1. Ti2Rh3, (001) film, about 8 Å thick, with Ir for the outermost Rh: r2SCAN+SOC work function 4.67 eV
2. V2WSi2 in P4/mbm, (100) surface, 19.3 Å film: PBEsol work function 4.72 eV
3. Sr2In2Al in C2/m, (001)-oriented surface, slab thickness = 10.5 Å: r2SCAN+rVV10 work function 3.00 eV
4. MgZr in P4/nmm, (100)-oriented surface, slab thickness = 9.2 Å: HSE06 work function 3.33 eV
5. SrIn5 in P6/mmm, (10-10) surface, 9.0 Å film: HSE06 work function 3.80 eV
6. zinc selenide in Pmmn, (001)-oriented surface, slab thickness = 8.0 Å: r2SCAN work function 5.20 eV [lab value: ZnSe (F-43m): work function 4.84 eV]
7. Ta2MoCrN4 in P-6m2, (11-20)-oriented surface, slab thickness = 4.2 Å: r2SCAN work function 3.72 eV
8. europium dicarbide in I4/mmm, (100)-oriented surface, slab thickness = 7.6 Å: r2SCAN work function 3.43 eV
9. YCoGe2 in Cmcm, (100)-oriented surface, slab thickness = 4.1 Å: r2SCAN+rVV10 work function 3.63 eV
10. MgHf4N5, (001)-oriented film, slab thickness ca. 9 Å, Miller indices {100} referred to the underlying cubic lattice: rev-vdW-DF2 work function 2.11 eV
11. AuAg in Imma, (001)-oriented surface, slab thickness = 12.1 Å: MS-B86bl work function 4.44 eV
12. SrAg2GaSi, (100)-oriented film, thickness ≈ 9 Å, indices referred to the ordered cell, Au substituted for the outermost Ag: PBEsol work function 3.60 eV
13. BaGaAl in P-6m2, (11-20)-oriented surface, slab thickness = 17.7 Å: vdW-DF-C09 work function 2.59 eV
14. Nb2Au, (100) film, about 8 Å thick, with W for the outermost Nb: HSE06 work function 4.23 eV
15. MnRh5In4 in P4/mmm, (101) surface, 9.3 Å film: PBEsol work function 3.98 eV
16. TiTa2Ru4Al in R-3m, (11-20)-oriented surface, slab thickness = 4.3 Å: HSE06 work function 4.51 eV